{"formula": "clean W(110) compared with amorphous SiO2 with an OH density of 4.1 nm⁻²", "case": "initial uptake of MoOCl4 after the inhibitor aniline (100 Pa; a full layer wherever it stays), precursor supplied at 10 Pa", "xc": "transition-state theory on rev-vdW-DF2//r2SCAN+rVV10 (no better than guessing on published processes)", "remark": "this method missed its lab check on sticking probabilities; first steps on ideal surfaces, not a film's selectivity; one patch of a glass that a learned potential made; the slab has a lower form; this approach missed its lab check on selectivity; uptake on W(110) may be too high", "log10 of the uptake rate on W(110) over that on SiO2 (250 °C)": 2.3, "log10 of the uptake rate on W(110) over that on SiO2 (400 °C)": 2.9, "log10 of the uptake rate on W(110) over that on SiO2 (550 °C)": 3.2}